Simulation summary

formula, symmetry, system, functional, remark, result
HfTa₃C₂As₂, P3m1, -, r2SCAN+SOC, -, mean density of states in a window of roughly ±0.2 eV centred on EF 0.246 states/eV per atom
ZrSeTe, Cm, "2D sheet, 2-layer stack", rVV10, -, mean density of states in a window of roughly ±0.2 eV centred on EF 0.218 states/eV per atom
Ni₂Ag₂In₅Bi, P3m1, "(112̄0) surface, slab thickness = 6.8 Å", HISS, -, mean density of states in a window of roughly ±0.2 eV centred on EF 0.326 states/eV per atom
Pt8Ag, P-31m, "(0001) surface, 13.6 Å film", r2SCAN+rVV10, doubtful, mean density of states in a window of roughly ±0.2 eV centred on EF 1.498 states/eV per atom
Sr₂InAs₂, Cmc2₁, -, optB88-vdW, doubtful, mean density of states in a window of roughly ±0.2 eV centred on EF 0.315 states/eV per atom
Nb₂Se, C2/m, "(100) surface, slab thickness = 13.9 Å", r²SCAN, -, mean density of states in a window of roughly ±0.2 eV centred on EF 0.465 states/eV per atom
Ag2CuAl2, Imm2, "(010) surface, 7.5 Å film", GGA-PBEsol, -, mean density of states in a window of roughly ±0.2 eV centred on EF 0.425 states/eV per atom
MoAl, Fd-3m, "(001) surface, 9.3 Å film", GGA-PBEsol, doubtful, mean density of states in a window of roughly ±0.2 eV centred on EF 0.506 states/eV per atom
Sc5RuPd4, P4/mmm, -, GGA-PBEsol, -, mean density of states in a window of roughly ±0.2 eV centred on EF 0.521 states/eV per atom; Voigt–Reuss–Hill shear modulus 50.23 GPa; E_VRH 133.6 GPa; single-crystal elastic constant C11 200.6 GPa; single-crystal elastic constant C12 94.07 GPa; single-crystal elastic constant C13 99.56 GPa
PdAg3, Pmmn, -, optB86b-vdW, -, mean density of states in a window of roughly ±0.2 eV centred on EF 0.261 states/eV per atom
Mg₂AuAg, Fm3̄m, "(110) surface, slab thickness = 9.2 Å", r2SCAN+D3(BJ)-ATM+SOC, -, mean density of states in a window of roughly ±0.2 eV centred on EF 0.333 states/eV per atom
SrCu4Sn2, I4/mcm, "(101) surface, 11.2 Å film", HSE, -, mean density of states in a window of roughly ±0.2 eV centred on EF 0.298 states/eV per atom
SbP, P1̄, "2D sheet, 4-layer stack", HISS+SOC, -, mean density of states in a window of roughly ±0.2 eV centred on EF 0.118 states/eV per atom
Nb₅W₄Al, P4/mmm, "(101) surface, slab thickness = 6.4 Å", r²SCAN, -, mean density of states in a window of roughly ±0.2 eV centred on EF 0.974 states/eV per atom
V2RhGa, I4/mmm, "(100) surface, 10.3 Å film", rev-vdW-DF2, -, mean density of states in a window of roughly ±0.2 eV centred on EF 1.027 states/eV per atom
YMnPdSi2, I-4m2, "(100) surface, 8.0 Å film", GGA-PBEsol, doubtful, mean density of states in a window of roughly ±0.2 eV centred on EF 0.732 states/eV per atom; degree of spin polarisation around EF -1.86 %; largest atomic spin magnetic moment 3.110 μB
RuNiSi, Pnma, "(100) surface, slab thickness = 8.2 Å", r²SCAN, -, mean density of states in a window of roughly ±0.2 eV centred on EF 0.994 states/eV per atom
VW, P4/nmm, "(101) surface, slab thickness = 8.2 Å", DFT-LDA, -, mean density of states in a window of roughly ±0.2 eV centred on EF 0.903 states/eV per atom
Ta₂W₃Si₁₀, C2/m, "(100) surface, slab thickness = 12.5 Å", mTASK, -, mean density of states in a window of roughly ±0.2 eV centred on EF 0.315 states/eV per atom
Zr3In2Al, P4/mmm, -, GGA-PBEsol, -, mean density of states in a window of roughly ±0.2 eV centred on EF 0.753 states/eV per atom; Voigt–Reuss–Hill shear modulus 54.73 GPa; E_VRH 140.1 GPa; single-crystal elastic constant C11 172.4 GPa; single-crystal elastic constant C12 63.91 GPa; single-crystal elastic constant C13 81.35 GPa
UCrO₄, P2₁/c, "(001) surface, slab thickness = 8.0 Å", GGA-PBEsol, doubtful, mean density of states in a window of roughly ±0.2 eV centred on EF 0.708 states/eV per atom; degree of spin polarisation around EF 99.96 %
NbMoSi, Pnma, "(001) surface, slab thickness = 4.0 Å", r2SCAN+rVV10, -, mean density of states in a window of roughly ±0.2 eV centred on EF 0.895 states/eV per atom
ordered YTe₀.₅Se₀.₅, P4mm, "(110) surface, slab thickness = 8.7 Å", GGA-PBEsol, -, mean density of states in a window of roughly ±0.2 eV centred on EF 0.467 states/eV per atom
ordered Sc₂In₀.₅Al₀.₅, P6̄m2, "(112̄0) surface, slab thickness = 9.8 Å", r²SCAN, -, mean density of states in a window of roughly ±0.2 eV centred on EF 1.087 states/eV per atom
Hf₂CSe, P6₃/mmc, -, r²SCAN, -, mean density of states in a window of roughly ±0.2 eV centred on EF 0.168 states/eV per atom
Ti₃V₂N₄, C2/m, -, DFT-LDA, -, mean density of states in a window of roughly ±0.2 eV centred on EF 0.301 states/eV per atom
Nb5VW4, P4/mmm, "(110) surface, 9.0 Å film", HSE12, -, mean density of states in a window of roughly ±0.2 eV centred on EF 0.604 states/eV per atom
Hf5AlPb2, -, "(101) film, about 7 Å thick", r²SCAN, -, mean density of states in a window of roughly ±0.2 eV centred on EF 0.776 states/eV per atom
Sc₃Se, Cmcm, "(001) surface, slab thickness = 16.9 Å", r²SCAN, -, mean density of states in a window of roughly ±0.2 eV centred on EF 1.099 states/eV per atom
TiAgAl₂, I4̄m2, "(100) surface, slab thickness = 9.7 Å", GGA-PBEsol, -, mean density of states in a window of roughly ±0.2 eV centred on EF 0.972 states/eV per atom
Zr₆B₂CS₃, C2/m, "(100) surface, slab thickness = 15.0 Å", GGA-PBEsol, -, mean density of states in a window of roughly ±0.2 eV centred on EF 0.302 states/eV per atom
InAlBSb₃, Imm2, "(010) surface, slab thickness = 8.3 Å", r²SCAN, -, mean density of states in a window of roughly ±0.2 eV centred on EF 0.110 states/eV per atom